Formula & Space group & Functional & Formation energy from the elements [eV atom⁻¹] \\
\hline
MnGaF5 & C2/c & r2SCAN+U & -2.92 \\
TiGe2O6 & No. 58 & r2SCAN & -2.31 \\